r2SCAN gives FeRhCu (space group P4/nmm, #129) a closest Cu–Cu contact distance of 2.44 angstrom and a nearest-neighbour Fe–Rh distance of 2.53 angstrom.
r2SCAN predicts that Ti$_{4}$NbRu (space group C2/m, #12) has a shear elastic modulus of 58.8 GPa, a Young's modulus of elasticity of 156 GPa, a ν of 0.33, a density of 6.55 g/cm^3, a bulk modulus of elasticity of 152 GPa and a universal anisotropy of 0.19.
r2SCAN gives TaPt$_{2}$Cu$_{2}$ (space group C2/m, #12) a bulk modulus K of 230 GPa.
r2SCAN+rVV10 predicts that TlSbO$_{3}$ (space group P$\bar{3}$1c, #163) has a ΔE$_{hull}$ of 0.0 meV per atom, a cohesion energy of 4.17 eV/atom, a density of 7.21 g/cm^3 and a heat of formation with spin-orbit effects included of -1.389 eV/atom.